Calculated properties

r²SCAN+rVV10 run on Ca2MnBr6 in P-31m, trigonal, neutral point defect Ar_i, 27-atom cell finished: computed widest gap near the Fermi level = 3.222 eV, computed gap between filled and empty levels = 3.222 eV
HSE06 run on Cd6S5Se in P-4m2, tetragonal, point defect Zn_Cd (site 1 of 3), 1 in 12 finished: computed widest gap near the Fermi level = 1.984 eV, computed gap between filled and empty levels = 1.984 eV
DD-RSH-CAM run on Cs2Pt3Se4 in Fmmm, orthorhombic finished: computed widest gap near the Fermi level = 2.796 eV, computed gap between filled and empty levels = 2.796 eV
HSE06 run on Hf2SnGeO8 in Cmm2, N substituting for O (site 4 of 4), 1 in 32 finished: computed widest gap near the Fermi level = 3.386 eV, computed gap between filled and empty levels = 3.386 eV, net spin moment of the cell = 1 μB, largest spin moment on one atom = 0.733 μB